First-principles data

2H delafossite CuYO2, Bi substitutional on Cu, 1 in every 8 substituted | DFT-r2SCAN (remark: doubtful: the moment doesn't fit the electron count, so bands are partly filled on this k-mesh) | total spin moment per cell: 1 μB | highest spin magnetic moment among all atomic sites: 0.137 μB
KDP-type H6AsNO4, C substitutional on N, 1 in every 4 substituted | r2SCAN+D3(BJ)-ATM | total spin moment per cell: 1 μB
Ba2V3O9 in P21, Se substituting for O (site 9 of 9), 1 in 18 | PBEsol+U | total spin moment per cell: 2 μB | highest spin magnetic moment among all atomic sites: 1.019 μB
cesium nitrite in P3121, no. 152, Ge substitutional on N, Ge doping level: 16.7% | DFT (LDA) | total spin moment per cell: 1 μB | highest spin magnetic moment among all atomic sites: 0.188 μB
SrRuTeO6 in P312, F substituting for O, 1 in 18 | N12 | total spin moment per cell: 5 μB | highest spin magnetic moment among all atomic sites: 1.233 μB
In8P6AsSb in Amm2, no. 38, neutral In vacancy (next to 1 As, 2 P and 1 Sb), 32-atom simulation cell | MS0 (remark: doubtful) | total spin moment per cell: 0.478 μB | highest spin magnetic moment among all atomic sites: 0.056 μB
Mg3Zn5O8 in R3m, neutral Zn vacancy (site 2 of 5), 48-atom cell | optB86b-vdW | total spin moment per cell: 1.902 μB | highest spin magnetic moment among all atomic sites: 0.329 μB
YCuS2 in P212121, Sb substituting for S (site 1 of 2), 1 in 16 | vdW-DF-C09 (remark: doubtful) | total spin moment per cell: 0.238 μB | highest spin magnetic moment among all atomic sites: 0.073 μB
Ba4SeTe3 in Cmmm, Sb substituting for Se, 1 in 4 | DFT-PBEsol | total spin moment per cell: 1 μB | highest spin magnetic moment among all atomic sites: 0.496 μB
reidite (zirconium silicate), H substitutional on O, 1 in every 16 substituted | DFT-r2SCAN | total spin moment per cell: 1 μB | highest spin magnetic moment among all atomic sites: 0.260 μB
VSr2PO7 in Cm, no. 8, Na substitutional on Sr, 1 in every 6 substituted | optB88-vdW | total spin moment per cell: 1 μB | highest spin magnetic moment among all atomic sites: 0.177 μB
tetragonal BaTiO3 in P4mm, neutral Ti vacancy, 40-atom cell | r2SCAN+D3(BJ) | total spin moment per cell: 4 μB | highest spin magnetic moment among all atomic sites: 0.531 μB
LiCsCl2 in P4/nmm, no. 129, Se substitutional on Cl (6-fold site), 1 in every 16 substituted | r2SCAN+D4 | total spin moment per cell: 1 μB | highest spin magnetic moment among all atomic sites: 0.592 μB
Ga7N3As4 in R3, no. 146, neutral Ga vacancy (site 1 of 3), 42-atom simulation cell | r2SCAN+D3(BJ)-ATM (remark: doubtful: the moment doesn't fit the electron count, so bands are partly filled on this k-mesh) | total spin moment per cell: 0.778 μB | highest spin magnetic moment among all atomic sites: 0.092 μB
monoclinic lanthanum tantalate, Cd substitutional on Ta, 1 in every 4 substituted | DFT (LDA) | total spin moment per cell: 1 μB | highest spin magnetic moment among all atomic sites: 0.428 μB
2H-zinc selenide, Cr substitutional on Zn, 1 in every 18 substituted | DFT-PBEsol | total spin moment per cell: 4 μB | highest spin magnetic moment among all atomic sites: 3.428 μB
Al4PAs3 in P-4m2, no. 115, Ge substitutional on P, 1 in every 4 substituted | DFT (LDA) (remark: doubtful) | total spin moment per cell: 0.224 μB | highest spin magnetic moment among all atomic sites: 0.092 μB
Zn3V2O8 in Cmce, Hf substituting for V, 1 in 4 | DFT-r2SCAN (remark: doubtful: the moment doesn't fit the electron count, so bands are partly filled on this k-mesh) | total spin moment per cell: 0.541 μB | highest spin magnetic moment among all atomic sites: 0.092 μB
AlCr in Pnma, no. 62, neutral Al-on-Cr antisite (next to 10 Al and 4 Cr), 32-atom simulation cell | mBEEF (remark: doubtful: the moment doesn't fit the electron count, so bands are partly filled on this k-mesh) | total spin moment per cell: 2.457 μB | highest spin magnetic moment among all atomic sites: 2.595 μB
Ni4Ti3HfSi4 in P-43m, no. 215, neutral Ni-on-Ti antisite, 24-atom simulation cell | vdW-DF-C09 (remark: doubtful: the moment doesn't fit the electron count, so bands are partly filled on this k-mesh) | total spin moment per cell: 3.37 μB | highest spin magnetic moment among all atomic sites: 1.004 μB
Cd6S2Se3Te in P31m, no. 157, neutral Cd vacancy (next to 2 S, 1 Se and 1 Te), 36-atom simulation cell | DSH (remark: doubtful) | total spin moment per cell: 2 μB
Mg3Al2Se6 in R3, Cu substituting for Mg, 1 in 9 | TASK | total spin moment per cell: 1.006 μB | highest spin magnetic moment among all atomic sites: 0.347 μB
LiIrF6 in R-3, Mg substituting for Li, 1 in 4 | DFT-HSE06 | total spin moment per cell: 7 μB | highest spin magnetic moment among all atomic sites: 1.393 μB
Ga3AlNAs3 in Pm, neutral Ga vacancy (site 2 of 3), 32-atom cell | r2SCANh (remark: doubtful: the moment doesn't fit the electron count, so bands are partly filled on this k-mesh) | total spin moment per cell: 0.750 μB | highest spin magnetic moment among all atomic sites: 0.174 μB